Q: What does DFT (r2SCAN) give for LaCu6Ga4 (P-6m2)?
A: The σ$_{abs}$/V for a small spherical nanoparticle in water at λ = 400–700 nm is 20 μm²/μm³ and the σ$_{abs}$/V for a small spherical nanoparticle in water at λ = 700–1350 nm is 3.7 μm²/μm³.